{"formula": "amorphous 5:1:3 indium-gallium-zinc oxide", "case": "O atom (bonded to 3 In and 1 Zn; 3.24 Å from the defect) at an O vacancy holding two H (charge 0; as two H on metals; the missing O was bonded to 3 In and 1 Zn; nearest metals In at 2.0 Å, In at 2.5 Å, Zn at 2.5 Å, In at 2.7 Å and In at 2.8 Å)", "xc": "LAK on r²SCAN geometries", "remark": "such values missed their lab check; a learned potential made the glass; includes a lasting rearrangement of the glass", "quadrupole coupling C_Q of ¹⁷O [MHz]": 1.32}
{"formula": "amorphous In-Zn oxide (In:Zn = 1:1)", "case": "O atom (bonded to 3 In; 3.23 Å from the defect) at an O vacancy holding two H (charge 0; as two H on metals; the missing O was bonded to 2 In and 1 Zn; nearest metals Zn at 1.9 Å, In at 2.0 Å, In at 2.1 Å, In at 3.1 Å and In at 3.4 Å)", "xc": "HSE06 on r²SCAN geometries", "remark": "such values missed their lab check; a learned potential made the glass; includes a lasting rearrangement of the glass", "quadrupole coupling C_Q of ¹⁷O [MHz]": 5.74}
{"formula": "non-crystalline In-Ga oxide of metal composition In:Ga = 1:1", "case": "O atom (bonded to 1 In and 2 Ga at 1.90 to 2.24 Å), defect-free, quenched sample 1", "xc": "HSE06 on r²SCAN geometries", "remark": "such values missed their lab check; a learned potential made the glass", "quadrupole coupling C_Q of ¹⁷O [MHz]": 6.05}
{"formula": "amorphous 4:2:3 indium-gallium-zinc oxide", "case": "O atom (of a hydroxyl; neighbours In at 2.17 Å (which has 5 O), In at 2.32 Å (6 O), In at 2.34 Å (6 O); H at 0.974 Å; 0.97 Å from the defect) at interstitial H (charge +1; as a hydroxyl; nearest metals Zn at 2.4 Å, In at 2.4 Å, In at 2.7 Å, In at 2.8 Å and In at 3.0 Å)", "xc": "LAK on r²SCAN geometries", "remark": "such values missed their lab check; a learned potential made the glass", "quadrupole coupling C_Q of ¹⁷O [MHz]": -6.66, "field-gradient asymmetry η": 0.21}
{"formula": "amorphous InGaZnO4 of low density (4.75 g/cm³)", "case": "O atom (bonded to 2 In and 1 Ga; 3.57 Å from the defect) at an O vacancy holding two H (charge +2; as one H on metal and a hydroxyl; the missing O was bonded to 1 In, 1 Ga and 1 Zn; nearest metals Ga at 1.8 Å, In at 2.1 Å, Zn at 2.6 Å, Ga at 3.1 Å and Zn at 3.8 Å)", "xc": "r2SCAN", "remark": "such values missed their lab check; a learned potential made the glass", "quadrupole coupling C_Q of ¹⁷O [MHz]": 5.97, "field-gradient asymmetry η": 0.10}
{"formula": "amorphous In-Ga-Zn oxide (In:Ga:Zn = 3:1:2)", "case": "O atom (bonded to 4 In; 3.70 Å from the defect) at interstitial H (charge +1; as a hydroxyl; nearest metals Ga at 2.7 Å, In at 2.8 Å, In at 2.8 Å, In at 2.8 Å and Zn at 2.9 Å)", "xc": "r2SCAN", "remark": "such values missed their lab check; a learned potential made the glass; includes a lasting rearrangement of the glass", "quadrupole coupling C_Q of ¹⁷O [MHz]": -3.28, "field-gradient asymmetry η": 0.35}
{"formula": "amorphous 3:1:1 indium-gallium-zinc oxide", "case": "O atom (bonded to 3 In; 2.85 Å from the defect) at interstitial H (charge -1; as a hydroxyl; nearest metals In at 2.7 Å, In at 2.7 Å, In at 3.0 Å, In at 3.3 Å and In at 3.5 Å)", "xc": "LAK on r²SCAN geometries", "remark": "such values missed their lab check; a learned potential made the glass; it may ionize in a larger cell; metals trap two of the electrons, and in HSE06 such forms are almost never as stable as charge +1", "quadrupole coupling C_Q of ¹⁷O [MHz]": 5.01}
{"formula": "amorphous 2:1:1 indium-gallium-zinc oxide", "case": "O atom (bonded to 1 In, 1 Ga and 2 Zn; 2.75 Å from the defect) at interstitial H (charge -1; as H on metal; nearest metals Zn at 1.6 Å, Zn at 1.7 Å, In at 2.6 Å, Ga at 2.9 Å and Zn at 3.2 Å)", "xc": "HSE06 on r²SCAN geometries", "remark": "such values missed their lab check; a learned potential made the glass; usually not the lowest form at this charge; includes a lasting rearrangement of the glass; the sign means little, as η is near 1", "quadrupole coupling C_Q of ¹⁷O [MHz]": -1.97}
{"formula": "non-crystalline In-Ga oxide of metal composition In:Ga = 2:1", "case": "O atom (bonded to 1 In and 2 Ga at 1.83 to 2.12 Å), defect-free, quenched sample 2", "xc": "LAK on r²SCAN geometries", "remark": "such values missed their lab check; a learned potential made the glass", "quadrupole coupling C_Q of ¹⁷O [MHz]": 5.41}
{"formula": "amorphous 4:1:1 indium-gallium-zinc oxide", "case": "O atom (bonded to 2 In, 1 Ga and 1 Zn; 3.87 Å from the defect) at interstitial H (charge -1; as H on metal; nearest metals In at 1.7 Å, In at 2.1 Å, In at 3.1 Å, Ga at 3.2 Å and Ga at 3.4 Å)", "xc": "LAK on r²SCAN geometries", "remark": "such values missed their lab check; a learned potential made the glass; usually not the lowest form at this charge", "quadrupole coupling C_Q of ¹⁷O [MHz]": 2.10}
{"formula": "non-crystalline Ga-Zn oxide of metal composition Ga:Zn = 2:1", "case": "O atom (bonded to 2 Ga and 1 Zn; 2.64 Å from the defect) at interstitial H (charge +1; as a hydroxyl; nearest metals Ga at 2.4 Å, Zn at 2.5 Å, Ga at 2.7 Å, Ga at 2.8 Å and Zn at 2.8 Å)", "xc": "r2SCAN", "remark": "such values missed their lab check; a learned potential made the glass", "quadrupole coupling C_Q of ¹⁷O [MHz]": 5.51, "field-gradient asymmetry η": 0.60}
{"formula": "amorphous In2O3", "case": "O atom (bonded to 4 In at 2.06 to 2.52 Å), defect-free, quenched sample 4", "xc": "HSE06 on r²SCAN geometries", "remark": "such values missed their lab check; a learned potential made the glass; the sign means little, as η is near 1", "quadrupole coupling C_Q of ¹⁷O [MHz]": 3.59}